Computed values

crystal; system; theory; remark; result
NH2- and NH-covered beta-phase Si3N4(0001) (6.0 and 6.0 per nm², respectively); "surface N atom (bonded to 2 H and Si, and to Mg of the adsorbate; donating an H bond to N; 0.1 Å above the adsorbate-free surface's top heavy atom) beside intact adsorbed MgCp2, areal coverage of 0.67 per square nanometer"; HSE06 ΔSCF on r2SCAN+rVV10 geometries; "its lab check passed, but had no case like this; partly dissociated, with a bond stretched by over 18%"; "nitrogen 1s ionisation energy referred to the adsorbate-free surface's vacuum level after calibration against a single measured line 402.48 eV; XPS chemical shift of N 1s from the substrate component 2.05 eV"
structurally rearranged amorphous SiO2 carrying free OH groups after adsorbing 5.5 HF molecules per square nanometer; removal of one surface atom as H2O(g), cell area 1.45 nm²; rev-vdW-DF2//r2SCAN+rVV10; "not checked against measurements; a rebuilt layer, which a real surface needn't reach; an upper bound; one patch of a glass that a learned potential made"; ΔE_removal at the most favorable site found, with any ligands drawn from the surface 0.41 eV